* gas-phase reaction HfCp2Cl2 + SiH(NH2)3 → HfHCpCl2 + Si(NH2)3(cyclo[CHCHCHCHCH]), second reactant: a molecular model of a hydride on nitride; surface modeled: silicon nitride: ωB97X-D3(BJ) ΔSr(T = 298 K, P = 1 bar) 34.4 J/(mol K), ΔZPVE from reactants to products -10.1 kJ/mol
* bare Mo(110), surface Mo atom (bonded to 10 Mo, and to C and S of the adsorbate; 0.1 Å above the adsorbate-free surface's top heavy atom) beside reacted COS (split into CO (on Mo) and S (on Mo)), coverage 0.89 per nm²: r²SCAN+rVV10 (remark: other products may be lower) shortest Mo-Mo bond distance 2.69 Å, largest bond length d(Mo–Mo) 3.18 Å, length of the Mo-C bond to the adsorbed species 2.70 Å, length of the Mo-S bond to the adsorbed species 2.72 Å
* zero-bias (short-circuit) wurtzite AlN(0001) capacitor with two RuO2-terminated SrRuO3(001) contacts, 8 cation planes thick, cubic perovskite SrRuO3 strained to fit the film, single domain, at the interface that the polarization points toward: r²SCAN+rVV10 (remark: not checked against measurements; an electrode reconstructed; an interface reacted) N_contacts/A for Al(film)–Ru(electrode) 18.7 per nm², minimum d(Al–Ru) across the interface (film Al, electrode Ru) 2.49 Å, mean separation of film Al and electrode Ru atoms in contact across the interface 2.80 Å
* pristine Ru(0001), reaction BuNH2 → C4H10N* + H* (by N-H scission; BuNH2 = butylamine), lateral cell area: 1.01 nm²: rev-vdW-DF2//r²SCAN+rVV10 (remark: not checked against measurements) ΔE, separated reactants → adsorbed products -1.74 eV
* fluorinated (001) surface of monoclinic ZrO2 with a bridging F coverage of 7.5 nm⁻², surface Zr atom (bonded to 4 O and 2 F; 1.1 Å below the surface's top heavy atom; one of 4 alike): HSE06 ΔSCF on r²SCAN+rVV10 geometries (remark: its lab check passed, but had no case like this; less sure for a transition metal in a compound) Zr 3d5/2 chemical shift referenced to the substrate's own Zr 3d5/2 line 0.19 eV
* removal of NH2 from gaseous Ta(NH2)5 to leave Ta(NH2)4: PBE0-D3(BJ)//ωB97X-D3(BJ) (remark: not checked against measurements) D_0 3.46 eV
* wurtzite AlN with Li on 12.5% of the cation sites and Hf on 25% of the cation sites, stress-free, one quasi-random Al30Hf12Li6N48 cell: r²SCAN+rVV10 Bader charge of Al (average) 2.49 e, Bader charge of Li (average) 0.88 e, Bader charge of Hf (average) 2.32 e, Bader charge of N (average) -2.25 e
* Cu diffusion along the Σ3(112)[1-10] symmetric tilt GB in fcc Al: PBEsol (remark: the same calculation in r2SCAN missed its lab check) Em of the Cu–vacancy complex on Al sites, ∥ [11-1] 1.10 eV, migration energy of the Cu interstitial or interstitialcy along [1-10] 0.63 eV, migration energy of the Cu interstitial or interstitialcy along [11-1] 1.26 eV
* tetragonal (P42/nmc) ZrO2 with Ti on 12.5% of the cation sites, stress-free, one quasi-random Zr28Ti4O64 cell: LDA (remark: the same calculation in r2SCAN+rVV10 missed its lab check) energy relative to the polar o-phase (Pca2_1) 7.9 meV per formula unit
* m-HfO2, substitutional Fe on the Hf site (FeHf), charge +2, spin 3, about C1 symmetry, nucleus: Fe with 6 O at 1.80 to 2.21 Å, part of the defect and with the most spin: DD-PBE0 on HSE06 geometries (remark: a lower, rearranged state exists) ∫(ρ↑ − ρ↓) dV over the atom's Voronoi cell 3.577 electrons
* aqueous [RuO2F3(H2O)]⁻, distorted octahedral, triplet: B3LYP-D4/C-PCM with no outer waters shortest bonded Ru–F distance 1.953 Å, longest Ru–F bond distance 1.958 Å, shortest bond length from Ru to oxo 1.701 Å, longest bond length from Ru to oxo 1.712 Å, ruthenium–water bond length 2.304 Å
* gaseous CoCp(CO)(PH3), name: carbonyl(cyclopentadienyl)(phosphine)cobalt: binary-encounter-Bethe (BEB) theory on Hartree-Fock orbitals with an ωB97M-V threshold (remark: not checked against measurements; its ionization threshold is unsure; Hartree-Fock's electronic state may differ from DFT's) Maxwellian electron-impact ionization rate coefficient at Te = 2 eV 1.1e-15 m³/s, Maxwellian electron-impact ionization rate coefficient at Te = 3 eV 5.6e-15 m³/s, Maxwellian electron-impact ionization rate coefficient at Te = 5 eV 2.9e-14 m³/s, Maxwellian electron-impact ionization rate coefficient at Te = 10 eV 1.4e-13 m³/s
* reaction Ir(MeCp)(cod)* → Ir(MeCp)* + cod* on Ir(111), cod: 1,5-cyclooctadiene: r²SCAN+rVV10//rev-vdW-DF2 (remark: this method puts whole depositions too far uphill) ΔE of reaction with adsorbates at infinite separation -2.48 eV
* wurtzite AlN with La on 25% of the cation sites, stress-free, one quasi-random Al36La12N48 cell, single domain: r²SCAN+rVV10 clamped-ion piezoelectric coefficient e33 -0.67 C/m2, ionic contribution to the piezoelectric coefficient e33 1.78 C/m2, clamped-ion elastic constant C33 368 GPa
* amorphous SiO2 with 4.1 OH groups per square nanometer, reaction O-H* + (O)2AlEt* → (O)3Al* + C2H6 (later ligand exchange; following O-H* + AlEt3 → O-AlEt2* + C2H6 and then O-H* + O-AlEt2* → (O)2AlEt* + C2H6; the grafted Al is bonded to two O of the surface), 1.45 nm² slab cell: r²SCAN+rVV10 (remark: may be largely strain; one patch of a glass that a learned potential made) zero-point energy correction to the reaction energy to the separated products -0.01 eV
* amorphous InGaZnO4 (cooled at 270 K/ps), O atom (bonded to 1 In and 2 Ga; 3.49 Å from the defect) at an O vacancy holding one H (charge -1; as H on metal; the missing O was bonded to 1 In and 2 Ga; nearest metals Ga at 1.7 Å, Ga at 1.8 Å, In at 2.5 Å, Ga at 3.4 Å and Zn at 3.4 Å): LAK on r²SCAN geometries (remark: such values missed their lab check; a learned potential made the glass; metals trap two of the electrons, and in HSE06 such forms are almost never as stable as charge +1; includes a lasting rearrangement of the glass) ¹⁷O quadrupole coupling C_Q (eQV_zz/h) 5.83 MHz
* gas-phase dissociation ZnEtPh → ZnEt + Ph: r²SCAN-D4//ωB97X-D3(BJ) (remark: not checked against measurements) D_0 3.22 eV
* gas-phase dissociative ionization e⁻ + HfF2(NMe2) → HfF(NMe2) + F⁺ + 2 e⁻: ωB97M-V//ωB97X-D3(BJ) (remark: not checked against measurements) thermochemical reaction threshold ΔE(0 K) 24.11 eV
* heavily H-doped ZnO (P6₃mc) at a doping level of 8.8×10²⁰ cm⁻³ (2.08% of O replaced), without spin-orbit coupling, r2SCAN cell size and shape kept as before doping, periodically spaced neutral dopants, local point group 3m: TASK on r²SCAN geometries (remark: not checked against measurements; another form is close in energy, and other methods may prefer it) EF − EC (undoped host with the same number of electrons in jellium) 0.987 eV
* layered hexagonal Al0.75Sc0.25N (layers constrained to be planar) co-doped with 4.17% Zn on the cation sublattice and 4.17% O on the anion sublattice, zero pressure, one Al34Sc12Zn2N46O2 SQS: r²SCAN+rVV10 Bader charge of Al (average) 2.52 e, Bader charge of Sc (average) 1.89 e, Bader charge of Zn (average) 1.17 e, Bader charge of N (average) -2.33 e, Bader charge of O (average) -1.60 e
* Sc4NCl6 [Pbam], structure optimized with r2SCAN, axes chosen so that b > a > c: LAK + Boltzmann transport with a constant relaxation time (remark: the same calculation in r2SCAN missed its lab check on Hall coefficients for a constant mean free path; so anisotropic that a polycrystal's value can lie far from the mean; numerically unsure, as it hardly conducts in one direction) low-field Hall coefficient R0 for H ∥ a at T = 295 K -24.8 ×10⁻¹⁰ m³/C, ordinary Hall effect (OHE) coefficient in a weak b-axis magnetic field at 295 K (negative for electrons) -24.7 ×10⁻¹⁰ m³/C, low-field ordinary Hall coefficient RH at 295 K for B ∥ c 97.6 ×10⁻¹⁰ m³/C, orientation-averaged normal Hall coefficient at 295 K (low field, negative for n-type conduction) 16.0 ×10⁻¹⁰ m³/C
* gas-phase dissociative electron attachment e⁻ + SnH2Ph → SnH2 + Ph⁻: r²SCAN-D4//ωB97X-D3(BJ) (remark: not checked against measurements) thermochemical reaction threshold ΔE(0 K) 1.26 eV
* Zn-Zr codoped zincblende AlN with 4.17% and 4.17% of the cations replaced, respectively, zero pressure, one Al44Zn2Zr2N48 SQS: r²SCAN+rVV10 (remark: not checked against measurements) energy above the wurtzite phase 60.4 meV per formula unit
* adsorbed Si2H6 on Si–Ti-terminated C54-TiSi2(131) (lattice constants ordered a < b < c): detailed balance with unit sticking on r²SCAN+rVV10//rev-vdW-DF2 (remark: the same calculation in rev-vdW-DF2 missed its lab check on binding energies) log10 of the rate constant for desorption in s⁻¹ at 200 °C -1.8, log10 of the rate constant for desorption in s⁻¹ at 300 °C 1.4, log10 of the rate constant for desorption in s⁻¹ at 400 °C 3.7
* amorphous Si3N4 with 4.3 NH2 and 4.3 NH per nm², reaction N-H* + HfCp2Me2 → N-Hf(C5H5)Me2* + CpH (HfCp2Me2 = bis(cyclopentadienyl)dimethylhafnium), 1.16 nm² cell, gas at 10 Pa: transition-state theory on r²SCAN+rVV10 (remark: this method missed its lab check on sticking probabilities; an approximate top, which may be no true saddle; its edge-sharing tetrahedra may be unusually reactive; one patch of a glass that a learned potential made; the slab has a lower form; with estimated vibrations) log10 of the net turnover frequency in s⁻¹ at 150 °C, neglecting competing reactions -15.6, log10 of the net turnover frequency in s⁻¹ at 250 °C, neglecting competing reactions -13.0, log10 of the net turnover frequency in s⁻¹ at 350 °C, neglecting competing reactions -11.2, log10 of the net turnover frequency in s⁻¹ at 450 °C, neglecting competing reactions -9.9
* amorphous In-Zn-O with In:Zn = 1:3, O atom (bonded to 4 Zn; 2.62 Å from the defect) at interstitial H (charge -1; as H on metal; nearest metals Zn at 1.7 Å, Zn at 1.7 Å, In at 2.6 Å, Zn at 2.8 Å and Zn at 3.0 Å): r²SCAN (remark: not checked against measurements; a learned potential made the glass; usually not the lowest form at this charge; includes a lasting rearrangement of the glass; without the cell's charged background, about 0.2 eV higher per unit of positive charge; with the core hole its sign may differ) initial-state O 1s core-level binding energy shift relative to the O average in the defect-free film -0.73 eV, initial-state contribution to the O 1s binding energy shift, referenced to the same atom with no defect present -0.03 eV
* N/Cu(111) (fcc Cu) at 5.6 N atoms/nm² after random deposition and annealing, sample-averaged (N = 2), 89 Å² surface area per cell: r²SCAN + Boltzmann transport (remark: this method missed its lab check; some of the deposited atoms didn't stay) 1 − p, with p the Fuchs specularity parameter (0 for specular reflection) 0.870, resistivity increase due to surface scattering times film thickness, per surface, for thick films 10.14 μΩ cm nm
* the gas-phase protolysis WF6 + (CH3)3CNH2 → W((CH3)3CNH)F5 + HF: transition-state theory with Eckart tunneling on ωB97M-V//ωB97X-D3(BJ) (remark: this method missed its lab check on rates) log10 of the per-collision reaction probability at 100 °C in the high-pressure limit -18.7, log10 of the per-collision reaction probability at 200 °C in the high-pressure limit -16.0, log10 of the per-collision reaction probability at 300 °C in the high-pressure limit -14.2, log10 of the per-collision reaction probability at 400 °C in the high-pressure limit -13.0
* 3C-SiC, Si self-interstitial (Si_i), 3C phase, +1 charge state, spin-1/2 state, near-Cs symmetry: r²SCAN on HSE06 geometries (remark: this charge is never the stable one; the state is in doubt) total spin population on the C atoms 0.32 electrons, total spin population on the Si atoms 0.68 electrons
* TiN [Fm-3m], vacancy-assisted Al migration, substituting for Ti, as a complex with a vacant Ti site: RPBE on r²SCAN geometries (remark: not checked against measurements) impurity–vacancy binding energy (positive if attractive) 0.11 eV
* Si0.5Ge0.5(100)-(2×1) precovered with 1 ML H (one per dimer atom), after adsorptive uptake of 13.1 O/nm², reaction O(g) → O(surface), lateral cell area of 1.23 nm²: RPBE//r²SCAN+rVV10 (remark: r2SCAN+rVV10 missed its lab check on metals; a rebuilt layer, which a real surface needn't reach; one random arrangement of the alloy) mean reaction energy between zero coverage and this coverage -6.19 eV
* GeH2F-GeH3 + CH3COOOH reaction (aqueous Ge-Ge oxidation, cluster model of Ge), microsolvated by 3 additional H2O, c(etchant) = 1 mol/L, oxidation in multiple steps: ωB97M-V/SMD//B3LYP-D4 (remark: this method missed its lab check; the change with temperature is unreliable; probably too high, as this functional overestimates saddles with a long O-O bond; ωB97M-V's barriers for Ge and SiGe are far above those from measured etch rates) Gibbs free energy barrier at 80 °C (largest rise from the reactants or any preceding minimum) 137.9 kJ/mol, per-bond log10 TST rate (rate in s⁻¹) for 1 M etchant at T = 80 °C -7.5